crystal	space group	system	theory	remark	result
hexagonal In3PtPd2Ti3	P-62m	+1.2% uniaxial strain along [0001]	HSE06 hybrid DFT	-	magnetic moment 0.29 μ_B/atom
rhombohedral Zn2Rh3	R-3m	-	revTPSS	-	density of electronic states g(E) within roughly 0.2 eV on either side of the Fermi level 1.008 states/eV per atom
monoclinic AlAu3Pd3Ni	C2	-	SevenNet-0 (machine-learned potential)	-	volume 15.7 Å^3/atom
monoclinic Ga5InPd4	Cm	+2.25% shear strain between [010] and [100]	r2SCAN meta-GGA	-	computed E_gap 0.00 eV
HfFe4Al8	I4/mmm	at 2.5 GPa	HSE06 hybrid DFT	-	computed E_gap 0.00 eV
Ba3Sc2Cu2O5S2	I4/mmm	+1% biaxial strain in the (110) plane, other dimensions held	MACE-MPA-0 (machine-learned potential)	-	strain energy 1.927 meV/atom; average in-plane normal stress (+ tensile, − compressive) 1.784 GPa
tetragonal Ni2Au2Co	I4mm	-	PET-OMat-S (machine-learned potential)	-	elastic tensor component C44 79.89 GPa; ν (Hill average) 0.357; polycrystalline longitudinal elastic wave velocity v_l 4.112 km s⁻¹; v_t (polycrystal) 1.939 km s⁻¹; Debye temperature from elastic constants 271.7 K
tetragonal Cu2Co2Ti3	I4/mmm	at 9 GPa	DFT (PBEsol)	-	spin polarisation of the electronic states near the Fermi level -15.02 %
rhombohedral Sc2MgSiO6	R-3	-	r2SCAN meta-GGA	-	polycrystalline shear modulus in the Voigt-Reuss-Hill approximation 98.34 GPa; E_Hill 244.4 GPa; elastic tensor component C11 354.2 GPa; elastic tensor component C12 135.3 GPa; elastic tensor component C13 53.01 GPa
C2H6N10O2	P-1	at 1.5 GPa	GLLB-SC	-	computed E_gap 4.90 eV
hexagonal VC	P63/mmc	started as NiAs type	HSE06 hybrid DFT	doubtful: it includes the strain energy of another functional's geometry	ΔE (vs. Cmcm phase) -257.3 meV/atom
tetragonal CdCsCl2Br	P4/mmm	-	BLYP	-	bulk modulus B 24 GPa